NaCoHfS3 in P21/m by DFT-r2SCAN → net magnetic moment μ 0.33 μ_B/atom
Tl2AgBrCl3 in Amm2, orthorhombic by r2SCAN+rVV10 → shortest Ag–Cl distance 2.44 Å, shortest Ag–Br distance 2.56 Å, shortest Tl–Cl distance 3.25 Å
Sr2Pd3GeSb4 in P-4m2, tetragonal by DFT-r2SCAN → resistivity × MFP, worst axis 91.7 ×10⁻¹⁶ Ω m²
Sr2Pd3Sn4Ge in P-4m2, tetragonal by DFT-r2SCAN → interband contribution to ε_2 at 0.5 eV 74, interband contribution to ε_2 at 0.75 eV 47, interband contribution to ε_2 at 1 eV 40, interband contribution to ε_2 at 1.25 eV 31, interband contribution to ε_2 at 1.5 eV 20, interband contribution to ε_2 at 2 eV 11
ZnTiAs2O6 in Cm, monoclinic by DFT-r2SCAN → shortest As–O distance 1.80 Å, shortest Ti–O distance 1.85 Å, shortest Zn–O distance 1.92 Å
AuAsO4 in Cc, monoclinic by r2SCAN+rVV10 → shortest As–O distance 1.68 Å, shortest Au–O distance 1.99 Å
K2MgPd2O6 in C2/m, monoclinic by DFT-r2SCAN → E above hull 0.0 meV/atom, atomisation energy per atom 4.00 eV per atom, ρ 4.61 g/cc
Y4ZrCo5 in P4/mmm by DFT-r2SCAN → average Y Bader charge 1.42 e, average Zr Bader charge 1.30 e, average Co Bader charge -1.40 e
NpPd2Ge2 in I4/mmm, tetragonal by DFT-r2SCAN → neptunium 6d density of states at the Fermi energy per eV per neptunium atom 0.63, neptunium 5f density of states at the Fermi energy per eV per neptunium atom 0.34, palladium 4d density of states at the Fermi energy per eV per palladium atom 0.34, germanium 4s density of states at the Fermi energy per eV per germanium atom 0.048, germanium 4p density of states at the Fermi energy per eV per germanium atom 0.35
SrAuSn in P-6m2, hexagonal by DFT-r2SCAN → ΔH_f -0.79 eV per atom
CsSrMnS4 in P21/m, monoclinic by r2SCAN+rVV10 → valence band effective density of states N_v at 300 K 5.9e+19 per cm³, E(VB) − E(VB−1) in the spin channel of the valence-band maximum 0.00 eV, energy offset to the valence-band maximum of the other spin channel 0.21 eV
ScVPt2Sn2 in Pmn21, orthorhombic by DFT-r2SCAN → electron effective mass along a 3.4 m₀, m_e*[001] 3.8 m₀, electron effective mass along the b axis 6.5 m₀
CsSr2UO5 in Immm by r2SCAN+U shifted to the HSE06 gap → optical absorption edge at 1 μm⁻¹ (direct transitions only) 5.21 eV, calculated blueshift of the absorption onset from the bandgap 1.47 eV, optical absorption edge at 10 μm⁻¹ (direct transitions only) 5.57 eV, absorption coefficient at 589 nm from direct transitions 0.00 per μm, theoretical maximum power conversion efficiency of a 0.5 μm thick solar cell from direct absorption 0.0 %
CaCu2F11 in I4/mcm, tetragonal by DFT-r2SCAN → magnitude of the Cu quadrupole coupling constant 58.9 MHz, highest pure quadrupole resonance frequency of copper 29.4 MHz
AlV2F9 in P-3m1, trigonal by r2SCAN+U → incompressibility 120 GPa
Ti8PdSi2Sb4 in I-42m, tetragonal by DFT-r2SCAN → calculated band gap with SOC 0.00 eV